Computed values

Calculations on HfNbN2 [P-6m2] with PET-OMAD-S (machine-learned potential) yield a polycrystalline shear modulus in the Voigt-Reuss-Hill approximation of 138.7 GPa, a Young's modulus (Voigt–Reuss–Hill average) of 354.2 GPa, an elastic stiffness coefficient c11 of 460.6 GPa, an elastic stiffness coefficient c12 of 166.9 GPa, an elastic stiffness coefficient c13 of 165.9 GPa and an elastic stiffness coefficient c33 of 458.8 GPa.
With PBE, we obtain for Zn3SO2 [Cmc2_1] (+1.5% equibiaxial strain in (001)) an a of 10.59 angstrom, a lattice parameter b of 6.060 angstrom, a lattice parameter c of 5.549 angstrom, a crystal density of 4.852 g/cm³, a mean nearest-neighbour distance of 2.083 angstrom and a smallest first-neighbour distance of zinc of 2.027 angstrom.
When TiRu (CsCl type, Pm-3m) at ambient pressure is measured, the melting point is 2130 °C (congruent, assessed from thermal analysis). With PBEsol, we obtain for B2 TiRu [Pm-3m] (at 7.5 GPa) a N(E) within ~0.2 eV of EF of 0.253 states/eV per atom, a Fermi velocity averaged over the Fermi surface of 7.600 10⁵ m/s and a m.p. of 2726 K.
With MS2, we obtain for β-strontium disilicide [I4_1/amd] (-1.2% [001] uniaxial strain) a N(E) within ~0.2 eV of EF of 0.282 states/eV per atom.